Calculated properties

clean ruthenium (0001) surface, reaction Ti(NMe2)4 → Ti(NMe2)3* + NMe2* (dissociative adsorption), 1.01 nm² simulation cell by r2SCAN+rVV10 => Bader charge of the reacting Ru atom at the transition state -0.09 e, Bader charge of the reacting Ti atom at the transition state 1.85 e, Bader charge of the reacting N atom at the transition state -1.12 e
AlN(0001), with NH2 on three in four of the top Al atoms and NH3 on the rest, carrying the product of N-H* + Ru(EtCp)2 → N-Ru(EtCp)* + EtCpH, reaction Ru(EtCp)* + H2 → RuH* + EtCpH, 1.00 nm² periodic slab model by r2SCAN+rVV10 (remark: the polar slab has an unscreened field; the precursor's own reaction is doubtful; the reference surface relaxed to a lower form) => Bader charge of the reacting Ru atom at the transition state 0.91 e
model ruthenium native oxide, disordered RuO<sub>2</sub> on Ru(0001), OH density 3.8 per nm², reaction AcOH → OAc* + H* (by O-H scission; AcOH = acetic acid), 1.57 nm² periodic slab model by r2SCAN+rVV10 (remark: one patch of a glass that a learned potential made; the saddle may be that of another motion) => Bader charge of the reacting Ru atom at the transition state 1.25 e, Bader charge of the reacting H atom at the transition state 0.64 e
amorphous Si3N4 with 4.3 NH2 and 4.3 NH per nm², reaction N-H* + Ru(EtCp)(NC4H4) → N-Ru(EtCp)* + pyrrole (Ru(EtCp)(NC4H4) = (ethylcyclopentadienyl)(pyrrolyl)ruthenium) at a full inhibitor layer of acetic acid (bound by AcOH + NH2* → C2H3O2* + NH3; 4.3 per nm²), less one molecule per cell,, 1.16 nm² cell by r2SCAN+rVV10 (remark: one patch of a glass that a learned potential made; the slab has a lower form) => Bader charge of the reacting Ru atom at the transition state 0.78 e